HfZr2GeO8 [#121]
functional: HSE
formation energy referenced to the I-42m phases of Zr3GeO8 and Hf3GeO8: -2.037 meV/atom